Calculated properties

compound, symmetry, system, theory, result
rhombohedral CoNiLi2F6, #146, -, r²SCAN+U, V/N 10.2 Å³ per atom
rhombohedral SnEuBr4, #166, 151Eu Mössbauer effect, r²SCAN+rVV10, Eu IS vs. EuF3 -13.2 mm/s; eQV_zz(Eu) 4.90 mm/s; Eu-site Vzz 3.90 ×10²¹ V/m²; ηQ(Eu) 0.00
orthorhombic AlGa2Mg, #62, -, DFT-r2SCAN, unscreened plasma frequency 5.30 eV; Fermi velocity vF (rms) 7.98 ×10⁵ m/s; ρ·λ 14.9 ×10⁻¹⁶ Ω m²; lowest Drude plasma frequency 3.55 eV; maximum plasma frequency 6.47 eV; figure of merit ρλ along the optimal transport axis 10.7 ×10⁻¹⁶ Ω m²
tetragonal InZnAu2Sr, #119, -, DFT-r2SCAN, interband imaginary permittivity ε″ at 3 eV 4.9; interband imaginary permittivity ε″ at 5 eV 5.3
orthorhombic RuLa5Si2, #55, -, DFT-r2SCAN, V/N 28.6 Å³ per atom
triclinic Ga2CdSe3S, #1, -, DFT-r2SCAN, r²SCAN bandgap excluding SOC 2.15 eV
rhombohedral Mn3Zr, #166, -, DFT-r2SCAN, total magnetic moment per atom 0.00 μB/atom
rhombohedral Zr4P3S, #166, -, DFT-r2SCAN, mean net atomic charge of Zr from Bader analysis 1.72 e; mean net atomic charge of P from Bader analysis -1.81 e; mean net atomic charge of S from Bader analysis -1.47 e
monoclinic C7H15NO3, #4, -, r²SCAN+rVV10, electron effective mass along [001] 1.5 m₀; electron m* (∥ b) 3.3 m₀; electron effective mass perpendicular to the bc plane 23 m₀
triclinic SrAgNa2F8, #2, -, DFT-r2SCAN, total magnetic moment per atom 0.00 μB/atom
tetragonal Pd12CrTi3, #123, -, DFT-r2SCAN, computed VBM–CBM gap 0.00 eV
tetragonal Al4Ni5V, #123, -, DFT-r2SCAN, mean net atomic charge of V from Bader analysis 1.00 e; mean net atomic charge of Ni from Bader analysis -1.70 e; mean net atomic charge of Al from Bader analysis 1.88 e
orthorhombic Mn3Sc2, #64, -, DFT-r2SCAN, total magnetic moment per atom 0.00 μB/atom
rhombohedral La3TlK4S8, #166, -, r²SCAN+rVV10, electron effective mass in the ab plane 0.23 m₀; electron effective mass along [001] 0.67 m₀
orthorhombic iron trialuminide (FeAl3), #63, -, DFT-r2SCAN, density of states at the Fermi level 0.34 per eV per atom
orthorhombic CdLaCsTe3, #63, -, r²SCAN+rVV10, size of the La NMR quadrupolar coupling CQ 21.7 MHz; maximum lanthanum nuclear quadrupole resonance (NQR) frequency 4.63 MHz; Cd-site Vzz -5.91 ×10²¹ V/m²; ηQ(Cd) 0.20
triclinic IrSi4P4, #1, -, DFT-r2SCAN, interband imaginary permittivity ε″ at 3 eV 10; interband imaginary permittivity ε″ at 5 eV 19
hexagonal PdAcSb, #194, -, r²SCAN+rVV10, shortest Pd–Sb bond length 2.70 angstrom; shortest Ac–Pd bond length 3.45 angstrom
rhombohedral TlFrBr2, #166, -, r²SCAN+rVV10, V/N 42.3 Å³ per atom
tetragonal Ba5Ge2Si, #140, -, DFT-r2SCAN, absorptive part ε2 of the interband dielectric function averaged from 800 to 2500 nm 12
tetragonal ZnPtRhNb, #119, -, DFT-r2SCAN, absorptive part ε2 of the interband dielectric function averaged from 800 to 2500 nm 34
Sr2AgAl7, P-4m2, -, DFT-r2SCAN, mean Bader basin volume V_Bader of Sr 19.6 Å3; mean Bader basin volume V_Bader of Ag 27.6 Å3; mean Bader basin volume V_Bader of Al 21.9 Å3
tetragonal CuPt2Mo, #123, -, DFT-r2SCAN, interband imaginary permittivity ε″ at 3 eV 23; interband imaginary permittivity ε″ at 5 eV 7.8
orthorhombic SnMgSr2S5, #36, -, DFT-r2SCAN, rate of change of the band gap with pressure -7.6 meV/GPa; computed volumetric deformation potential of the energy gap 0.32 eV; computed direct-gap volume deformation potential aV 0.32 eV; bulk modulus (K) 41.8 GPa